DFT results

LDA predicts that HfTa2C in Cmcm (remark: doubtful: it includes the strain energy of another functional's geometry) has a relative energy taking the Cmmm atomic ordering with 67% unlike-species pairs as zero of 125.7 meV/atom.

PET-OMat-S (machine-learned potential) predicts that GaAl$_3$P$_2$As$_2$ in Amm2 (-1.6% biaxial strain parallel to (010)) has an average volume per atom of 21.7 Å^3/atom.

SevenNet-l3i5 (machine-learned potential) predicts that Hf$_3$Ta$_2$VN$_6$ in P3m1 has an average volume per atom of 10.9 Å^3/atom.

HSE06 gives AlAu$_3$O$_6$ in C2/m an average volume per atom of 12.2 Å^3/atom.